First-principles data

r²SCAN + spin-orbit coupling gives RbCdAuSe2 [Cmme] a valence-band spin splitting of 0.00 meV, a valence-band spin-splitting coefficient α of 0.00 eV Å, a spin splitting Δ_CB of 0.00 meV and a k-linear conduction-band spin-splitting coefficient of 0.00 eV Å.

r²SCAN + spin-orbit coupling gives Cd2(BO3)F [Pnma] a valence-band spin splitting of 0.00 meV, a valence-band spin-splitting coefficient α of 0.00 eV Å, a spin splitting Δ_CB of 0.00 meV and a k-linear conduction-band spin-splitting coefficient of 0.00 eV Å.

r²SCAN + spin-orbit coupling gives Rb2AgRhCl6 [Fm-3m] a valence-band spin splitting of 0.00 meV, a valence-band spin-splitting coefficient α of 0.00 eV Å, a spin splitting Δ_CB of 0.00 meV and a k-linear conduction-band spin-splitting coefficient of 0.00 eV Å.

r²SCAN + spin-orbit coupling predicts that CsSi2BO6 [I41/acd] has a valence-band spin splitting of 0.00 meV, a valence-band spin-splitting coefficient α of 0.00 eV Å, a spin splitting Δ_CB of 0.00 meV and a k-linear conduction-band spin-splitting coefficient of 0.00 eV Å.

r²SCAN + spin-orbit coupling gives Rb2Ag2SnTe4 [Fmm2] a valence-band spin splitting of 13 meV, a valence-band spin-splitting coefficient α of 0.34 eV Å, a spin splitting Δ_CB of 5 meV and a k-linear conduction-band spin-splitting coefficient of 0.23 eV Å.

r²SCAN + spin-orbit coupling predicts that La2As4O9 [P-1] has a valence-band spin splitting of 0.00 meV, a valence-band spin-splitting coefficient α of 0.00 eV Å, a spin splitting Δ_CB of 0.00 meV and a k-linear conduction-band spin-splitting coefficient of 0.00 eV Å.

r²SCAN + spin-orbit coupling predicts that Rb2AcBiSe4 [P2/m] has a valence-band spin splitting of 0.00 meV, a valence-band spin-splitting coefficient α of 0.00 eV Å, a spin splitting Δ_CB of 0.00 meV and a k-linear conduction-band spin-splitting coefficient of 0.00 eV Å.

r²SCAN + spin-orbit coupling gives Cs4Re6Se13 [C2/c] a valence-band spin splitting of 0.00 meV, a valence-band spin-splitting coefficient α of 0.00 eV Å, a spin splitting Δ_CB of 0.00 meV and a k-linear conduction-band spin-splitting coefficient of 0.00 eV Å.